{"formula": "FeIrCaGe2", "sg": "#119", "case": "Cu atom occupying a Fe lattice site (CuFe), 1 in 5", "xc": "r2SCAN+rVV10", "density of states within about 0.4 eV of the Fermi level [states/eV per atom]": 0.506, "spin polarisation near the Fermi level [%]": -6.78, "net spin moment of the cell [μB]": 10.92, "largest spin moment on one atom [μB]": 2.779}
{"formula": "ZnLa3O", "sg": "#74", "case": "neutral La vacancy (VLa) (13-fold site), 30-atom cell", "xc": "DFT-r2SCAN", "remark": "doubtful: a label or description may not fit the structure that was computed", "density of states within about 0.4 eV of the Fermi level [states/eV per atom]": 0.733}
{"formula": "Ag3CdPt", "sg": "#8", "xc": "DFT-PBEsol", "density of states within about 0.4 eV of the Fermi level [states/eV per atom]": 0.301, "energy of mixing from PtAg4 and PtCd4 in the I4/m structure [meV/atom]": -49.20}
{"formula": "Heusler AlRu2Nb", "case": "Li atom occupying a Nb lattice site (LiNb), 12.5% Li", "xc": "DFT-PBEsol", "density of states within about 0.4 eV of the Fermi level [states/eV per atom]": 0.446}
{"formula": "MnPt4Pd3", "sg": "I4/mmm", "case": "neutral Pt-on-Mn antisite, 32-atom cell", "xc": "DFT-HSE06", "density of states within about 0.4 eV of the Fermi level [states/eV per atom]": 0.603, "spin polarisation near the Fermi level [%]": -35.68, "largest spin moment on one atom [μB]": 4.381}
{"formula": "Ni2Ca", "sg": "#194", "case": "neutral C in an interstitial position (C_i), 36-atom cell", "xc": "DFT-PBEsol", "remark": "doubtful: the average over energy may be far from the value at the Fermi level itself, and can even change the other way", "density of states within about 0.4 eV of the Fermi level [states/eV per atom]": 0.861}
{"formula": "Zn6Ag5La3", "sg": "#12", "case": "neutral Ag-on-La antisite defect (AgLa) (17-fold site), 28-atom cell", "xc": "rVV10", "density of states within about 0.4 eV of the Fermi level [states/eV per atom]": 0.543}
{"formula": "Mo5Ta11", "sg": "#6", "case": "neutral Ta vacancy (VTa) (site 5 of 8), 32-atom cell", "xc": "DFT-r2SCAN", "density of states within about 0.4 eV of the Fermi level [states/eV per atom]": 0.927}
{"formula": "Sr3TiAl2O9", "sg": "P-3m1", "case": "neutral O vacancy (next to 2 Al), 45-atom cell", "xc": "DFT-PBEsol", "density of states within about 0.4 eV of the Fermi level [states/eV per atom]": 0.445}
{"formula": "Mg5Rh6Bi", "sg": "C2/m", "case": "neutral Mg-on-Rh antisite (8-fold site), 36-atom cell", "xc": "OFR2", "density of states within about 0.4 eV of the Fermi level [states/eV per atom]": 0.298}
{"formula": "Ca8Sb5Te", "sg": "I-4", "case": "Pb substituting for Sb (site 1 of 2), 1 in 10", "xc": "DFT-PBEsol", "remark": "doubtful: the average over energy may be far from the value at the Fermi level itself, and can even change the other way", "density of states within about 0.4 eV of the Fermi level [states/eV per atom]": 0.355}
{"formula": "VHf3", "sg": "#225", "xc": "DFT-PBEsol", "density of states within about 0.4 eV of the Fermi level [states/eV per atom]": 1.562, "spin polarisation near the Fermi level [%]": -13.38, "largest spin moment on one atom [μB]": 1.617}
{"formula": "Y4Ir7Ge6", "sg": "Im-3m", "case": "neutral Ir-on-Y antisite, 34-atom cell", "xc": "DFT-r2SCAN", "density of states within about 0.4 eV of the Fermi level [states/eV per atom]": 0.419}
{"formula": "Al3Pt4MgCa2", "sg": "#115", "case": "Pb atom occupying a Mg lattice site (PbMg), 1 in 4", "xc": "HISS", "density of states within about 0.4 eV of the Fermi level [states/eV per atom]": 0.336}
{"formula": "ordered Mg2.5Zn0.5Ag", "sg": "#55", "case": "Cu atom occupying a Zn lattice site (CuZn), 1 in 4", "xc": "DFT-PBEsol", "density of states within about 0.4 eV of the Fermi level [states/eV per atom]": 0.298}
{"formula": "211 MAX phase AlNb2C", "case": "Cd atom occupying an Al lattice site (CdAl), 12.5% Cd", "xc": "DFT-PBEsol", "density of states within about 0.4 eV of the Fermi level [states/eV per atom]": 0.383}
{"formula": "InTe", "sg": "Fm-3m", "case": "Pb substituting for In, 1 in 16", "xc": "DFT-r2SCAN", "density of states within about 0.4 eV of the Fermi level [states/eV per atom]": 0.428}
{"formula": "Ga2PdCaGe", "sg": "#107", "case": "neutral B in an interstitial position (B_i), 25-atom cell", "xc": "DFT-PBEsol", "density of states within about 0.4 eV of the Fermi level [states/eV per atom]": 0.272}
{"formula": "Ir2VNb", "sg": "#123", "xc": "BEEF-vdW", "density of states within about 0.4 eV of the Fermi level [states/eV per atom]": 1.011}
{"formula": "Pt2AgSe4", "sg": "I41/amd", "case": "S substituting for Se, 1 in 16", "xc": "DFT-HSE06", "density of states within about 0.4 eV of the Fermi level [states/eV per atom]": 0.415}
{"formula": "RhSc6Te2", "sg": "#157", "case": "neutral Rh-on-Sc antisite defect (RhSc) (14-fold site), 27-atom cell", "xc": "r2SCAN+SOC", "density of states within about 0.4 eV of the Fermi level [states/eV per atom]": 0.841}
{"formula": "antiperovskite InSc3N", "sg": "#221", "xc": "DFT (LDA)", "density of states within about 0.4 eV of the Fermi level [states/eV per atom]": 0.476}
{"formula": "MoTa2", "sg": "#139", "case": "neutral H in an interstitial position (H_i), 27-atom cell", "xc": "BLYP", "density of states within about 0.4 eV of the Fermi level [states/eV per atom]": 0.838}
{"formula": "Zn2Au3AgMg2Sr2", "sg": "#5", "xc": "DFT-PBEsol", "density of states within about 0.4 eV of the Fermi level [states/eV per atom]": 0.467, "energy of mixing from SrMgAg2Zn and SrMgAu2Zn in the Imm2 structure [meV/atom]": -11.68}
{"formula": "Zr6RhAs2", "sg": "P31m", "xc": "r2SCAN+D3(BJ)", "density of states within about 0.4 eV of the Fermi level [states/eV per atom]": 0.758}
{"formula": "Mn2TiS6", "sg": "#164", "case": "Cl atom occupying a S lattice site (ClS) (site 2 of 3), 1 in 24", "xc": "optB88-vdW+U", "density of states within about 0.4 eV of the Fermi level [states/eV per atom]": 0.284, "spin polarisation near the Fermi level [%]": 61.39, "net spin moment of the cell [μB]": 25.03, "largest spin moment on one atom [μB]": 3.775}
{"formula": "MoW6Al", "sg": "C2/m", "xc": "DFT-PBEsol", "density of states within about 0.4 eV of the Fermi level [states/eV per atom]": 0.572}
{"formula": "SnAuSb", "sg": "#156", "case": "neutral Au vacancy (VAu), 27-atom cell", "xc": "DFT-r2SCAN", "density of states within about 0.4 eV of the Fermi level [states/eV per atom]": 0.510}
{"formula": "Ga4Ba", "sg": "#139", "case": "Sr atom occupying a Ba lattice site (SrBa), 1 in 5", "xc": "DFT-r2SCAN", "density of states within about 0.4 eV of the Fermi level [states/eV per atom]": 0.238}
{"formula": "CoIrMnGe", "sg": "#216", "case": "Sn atom occupying a Ge lattice site (SnGe), 25% Sn", "xc": "DFT-HSE06", "density of states within about 0.4 eV of the Fermi level [states/eV per atom]": 0.265, "spin polarisation near the Fermi level [%]": 23.59, "net spin moment of the cell [μB]": 21.09, "largest spin moment on one atom [μB]": 3.983}
{"formula": "Sn8Cu5Au3", "sg": "#156", "case": "neutral Au vacancy (VAu) (site 1 of 3), 48-atom cell", "xc": "r2SCAN+D3(BJ)-ATM", "density of states within about 0.4 eV of the Fermi level [states/eV per atom]": 0.337}
{"formula": "Zr5Te4", "sg": "#87", "xc": "optPBE-vdW", "density of states within about 0.4 eV of the Fermi level [states/eV per atom]": 0.692}